{"compound": "Mg5Cu4Zn(101) surface", "space_group": "P4/mmm, tetragonal", "system": "9.2 Å film", "method": "WC", "D(E) averaged from about 0.2 eV below to about 0.2 eV above EF [states/eV per atom]": 0.360}